Computed values

crystal	symmetry	case	theory	remark	result
Y2RuLi	Fm-3m, cubic	-	MS2	-	D(E) averaged from about 0.2 eV below to about 0.2 eV above EF 0.650 states/eV per atom; average electron speed at the Fermi level 4.476 10⁵ m/s
tantalum metal	Fm-3m, cubic	-	DFT (LDA)	-	D(E) averaged from about 0.2 eV below to about 0.2 eV above EF 1.192 states/eV per atom; average electron speed at the Fermi level 5.886 10⁵ m/s; energy relative to bcc 291.8 meV/atom
RuCu	Pm-3m	at 12 GPa	DFT-PBE	-	D(E) averaged from about 0.2 eV below to about 0.2 eV above EF 1.194 states/eV per atom; average electron speed at the Fermi level 3.935 10⁵ m/s
Sn2Ge3Si3	Pm	-	DFT-r2SCAN	doubtful	D(E) averaged from about 0.2 eV below to about 0.2 eV above EF 0.034 states/eV per atom
GePb3C3Sn	Pmm2, orthorhombic	-	DFT-r2SCAN	-	D(E) averaged from about 0.2 eV below to about 0.2 eV above EF 0.155 states/eV per atom
NiAg	R-3m	on the lattice of NiCu	DFT-PBEsol	-	D(E) averaged from about 0.2 eV below to about 0.2 eV above EF 0.752 states/eV per atom; average electron speed at the Fermi level 3.921 10⁵ m/s; largest on-site spin moment 0.000 μ_B
ditantalum nitride	I41/amd, tetragonal	-	DFT-PBEsol	-	D(E) averaged from about 0.2 eV below to about 0.2 eV above EF 0.393 states/eV per atom
GaPtAg2	F-43m, cubic	-	DFT-r2SCAN	-	D(E) averaged from about 0.2 eV below to about 0.2 eV above EF 0.312 states/eV per atom; average electron speed at the Fermi level 11.05 10⁵ m/s
Ta2VN3	P-6	-1.5% biaxial strain in the (0001) plane	DFT-PBE	doubtful	D(E) averaged from about 0.2 eV below to about 0.2 eV above EF 0.189 states/eV per atom
MoMn5Ir2	Amm2	-0.8% biaxial strain in the (010) plane	DFT-PBEsol	-	D(E) averaged from about 0.2 eV below to about 0.2 eV above EF 1.115 states/eV per atom; strain energy Es 3.053 meV/atom; half-trace of the in-plane stress tensor (compression negative) -4.892 GPa
AlFeLa2O6	I4/m, tetragonal	-	MS2	-	D(E) averaged from about 0.2 eV below to about 0.2 eV above EF 0.494 states/eV per atom; spin polarization near the Fermi level -100 %; largest on-site spin moment 0.843 μ_B
Ga3InN3Sb	P3m1, trigonal	under biaxial strain of -2.4% in the (0001) plane, other dimensions fixed	DFT (LDA)	-	D(E) averaged from about 0.2 eV below to about 0.2 eV above EF 0.117 states/eV per atom; strain energy Es 19.38 meV/atom; half-trace of the in-plane stress tensor (compression negative) -9.039 GPa